Within HSE06, RaPtBr<sub>6</sub> in R-3m, No. 166 is found to have a volume of 34.1 Å³ per atom.
Neutral Ag<sub>Pt</sub> (site 4 of 4) in Y<sub>2</sub>Pt<sub>9</sub>Ag in P4/mmm, No. 123 (24-site supercell) was studied in PBEsol, where its mean outward shift of the defect site's first shell of neighbours equals 0.011 Å and its largest shift of a host atom equals 0.049 Å.
Sb<sub>Cd</sub> (site 5 of 5) in Cd<sub>5</sub>ZnSe<sub>5</sub>Te in Pmm2, No. 25 (1 out of 10) was studied in PBEsol, where its substitution energy equals 2.42 eV.
A neutral H vacancy (site 1 of 4) in Cs2NH5 in Cm (32-atom cell) was studied in HSE06, where its mean outward shift of the defect site's first shell of neighbours equals 0.143 Å and its largest shift of a host atom equals 0.171 Å.
Within LDA, Se<sub>O</sub> (site 1 of 3) in Ba<sub>2</sub>Lu<sub>2</sub>O<sub>5</sub> in Ima2, No. 46 (1 out of 20) is found to have a calculated widest gap near the Fermi level of 2.150 eV and a calculated gap between filled and empty levels of 2.150 eV.
Within r2SCAN+SOC, ScPd14Zn in P4/mmm (remark: doubtful: it includes the strain energy of another functional's geometry) is found to have a formation energy of -0.32 eV per atom.
Hf2Zr2CoRuSi4 in Cm was studied in PBEsol, where its formation energy equals -0.94 eV per atom.
Sr<sub>2</sub>Ni<sub>4</sub>MgZn<sub>5</sub> in Cmmm, No. 65 was studied in PBEsol, where its bulk modulus equals 83 GPa.
S substituting for N (site 3 of 3) in Mg2GaPN4 in Pmn21 (1 in 16) was studied in r²SCAN (remark: doubtful), where its substitution energy equals 2.59 eV.
Within HSE06, the (100) surface of Nb<sub>3</sub>Ge<sub>2</sub> in P4/mbm, No. 127 (thickness t = 6.8 Å) is found to have a work function of 4.21 eV.
The (010) surface of Hg<sub>2</sub>ZnS<sub>3</sub> in Cmc2<sub>1</sub>, No. 36 (thickness t = 3.5 Å) was studied in rMS-RPBEl, where its ionization energy equals 5.45 eV.
Neutral O<sub>i</sub> in In<sub>5</sub>P<sub>4</sub>As in C2/m, No. 12 (30-site supercell) was studied in PBEsol, where its density of states within about 0.4 eV of the Fermi level equals 0.396 states/eV per atom.
Hf<sub>Al</sub> in D03-ordered Fe<sub>3</sub>Al (1 out of 8) was studied in MACE-MPA-0 (machine-learned potential), where its substitution energy equals 0.66 eV.
Ba<sub>2</sub>UMnS<sub>4</sub>O<sub>2</sub> in I4/mmm, No. 139 was studied in SOGGA (remark: doubtful: the cell and its end members may not have kept one structure), where its energy of mixing from Ba2UMnO6 and Ba2UMnS6 in the Fm-3m structure equals -50.17 meV/atom.
Within r²SCAN, Al<sub>Co</sub> in CoWP<sub>2</sub> in P6<sub>3</sub>/mmc, No. 194 (1 out of 8) is found to have a density of states within about 0.4 eV of the Fermi level of 0.377 states/eV per atom.
Experimentally, Pd (Fm-3m) has a work function of 5 eV (photoelectric). Within PBEsol, the (311) surface of Pd in Fm-3m, No. 225 (thickness t = 8.2 Å) is found to have a work function of 5.12 eV.
LaCoAs<sub>2</sub> in P4/nmm, No. 129 was studied in HSE06, where its density of states within about 0.2 eV of the Fermi level equals 0.477 states/eV per atom, its spin polarisation near the Fermi level equals 6.21 % and its largest spin moment on one atom equals 0.916 μB.
Within mBEEF, the (100) surface of CaTiIr<sub>2</sub>Ge in I-4m2, No. 119 (thickness t = 8.1 Å) is found to have a work function of 3.83 eV.
Within PBEsol, SrCaHgAs<sub>2</sub> in Cmc2<sub>1</sub>, No. 36 is found to have an elastic Debye temperature of 243.5 K.
Within HSE06, the (11-20) surface of AuCu3Sn2Bi2 in P3m1 (6.4 Å film) is found to have a calculated band gap of 0.00 eV.
Ag2TeSeS in Cm was studied in HSE06, where its density of states within about 0.4 eV of the Fermi level equals 0.328 states/eV per atom.
Neutral Vac<sub>Pd</sub> (site 3 of 3) in Pd<sub>5</sub>Au in C2/m, No. 12 (36-site supercell) was studied in PBEsol, where its density of states within about 0.4 eV of the Fermi level equals 1.528 states/eV per atom.
The (100) surface of Sn2GeSi2 in C2/m (10.4 Å film, hydrogen-capped) was studied in MACE-MPA-0 (machine-learned potential), where its surface energy relative to the bulk and H2 molecules equals 0.199 J/m².
Within SCAN+rVV10, a (010) surface slab of BaSi<sub>2</sub> (about 8 Å thick, with calcium in place of the outermost barium) is found to have a calculated band gap of 0.00 eV.